Calculated properties

Within DFT (r2SCAN), Sn on In's site near the interface of amorphous Al2O3 on bixbyite In2O3(001) (0.9 Å into the bixbyite In2O3 from interface 1) (remark: one site in one model; shallow levels aren't counted) is found to have a stable charge across the gap of bixbyite In2O3 of 1 e.